First-principles data

amorphous InGaZnO4 of low density (5.24 g/cm³), In atom (bonded to 4 O; 3.15 Å from the defect) at an O vacancy (charge 0; the missing O was bonded to 2 In, 1 Ga and 1 Zn; nearest metals Ga at 1.6 Å, Zn at 1.7 Å, In at 2.5 Å, In at 3.2 Å and Ga at 3.8 Å) by r²SCAN (remark: not checked against measurements; a learned potential made the glass; with the core hole its sign may differ) => initial-state In 1s binding energy relative to the average for indium in the defect-free film 0.30 eV, defect-induced initial-state shift in the In 1s binding energy of the same atom -0.04 eV